Computed values

Calculations on Si_Ni (site 2 of 2) in Ca1 Ni4 O8 in R-3m (sublattice concentration 1/8) with DFT-r2SCAN yield an electronic density of states near the Fermi level (within about 0.4 eV) of 0.277 states/eV per atom, a near-E_F spin polarization of 12.69 %, a total spin magnetic moment of the cell of 3.707 μ_B and a largest single-site spin moment (m_max) of 1.675 μ_B. Calculations on a neutral Pd vacancy in BaPd4SnP2 in P4/mmm (32-atom cell) with DFT-PBEsol yield an electronic density of states near the Fermi level (within about 0.4 eV) of 0.544 states/eV per atom. Calculations on N3 Nb1 Ti1 Zr1 in I4mm with DFT (LDA) yield an electronic density of states near the Fermi level (within about 0.4 eV) of 0.387 states/eV per atom. With DFT-HSE06, we obtain for Bi_Sn (site 1 of 2) in C2 Ge2 Si3 Sn1 in Pm (sublattice concentration 1/4) an electronic density of states near the Fermi level (within about 0.4 eV) of 0.102 states/eV per atom. Calculations on Heᵢ× in Bi6 O12 Ta1 in R-3 (supercell of 38 atoms) with DFT-PBEsol (remark: doubtful: the cells may differ in a second way, such as a distortion that only some of them made, so their differences needn't come from the stated change) yield an electronic density of states near the Fermi level (within about 0.4 eV) of 0.104 states/eV per atom. With DFT-PBEsol, we obtain for Ca_Pd× in Ca2 Pd1 Rh1 in Fm-3m (supercell of 32 atoms) an electronic density of states near the Fermi level (within about 0.4 eV) of 0.405 states/eV per atom. With DFT (LDA), we obtain for W_Ag in 3C-silver (sublattice concentration 1/27) (remark: doubtful) an electronic density of states near the Fermi level (within about 0.4 eV) of 0.481 states/eV per atom. With SCAN+rVV10, we obtain for Cd1 P1 Pd5 in P4/mmm an electronic density of states near the Fermi level (within about 0.4 eV) of 0.398 states/eV per atom. Calculations on Ca1 Cr1 Mo1 O6 in Cm with DFT-r2SCAN yield an electronic density of states near the Fermi level (within about 0.4 eV) of 0.244 states/eV per atom, a near-E_F spin polarization of 96.32 % and a largest single-site spin moment (m_max) of 1.664 μ_B. With DFT-r2SCAN, we obtain for Hᵢ× in As1 Ca2 Cu2 Sb1 in P-6m2 (supercell of 24 atoms) (remark: doubtful: the average over energy may be far from the value at the Fermi level itself, and can even change the other way) an electronic density of states near the Fermi level (within about 0.4 eV) of 0.138 states/eV per atom. With DFT-r2SCAN, we obtain for Cu_Os in B2 osmium monosilicide (sublattice concentration 1/16) an electronic density of states near the Fermi level (within about 0.4 eV) of 0.195 states/eV per atom. Calculations on V_Cu× (site 2 of 2) in Al2 Cu1 Yb1 in C2/m (supercell of 36 atoms) with DFT-PBEsol (remark: doubtful: the average over energy may be far from the value at the Fermi level itself, and can even change the other way) yield an electronic density of states near the Fermi level (within about 0.4 eV) of 2.662 states/eV per atom.